DFT results

crystal	symmetry	system	theory	calculated band gap [eV]
monoclinic K3Sb2(110) surface	C2/c, monoclinic	12.9-Å-thick slab	HSE06	0.00